Calculated properties

When SrBa2SeO6 [Fm-3m] is calculated with DFT-r2SCAN, the electronic permittivity is 3.82, the ionic permittivity is 13.0, the refractive index is 1.95, the birefringence is 0.000, the reflectance below the gap is 0.104 and the electronic polarisability is 17.0 Å³ per formula unit.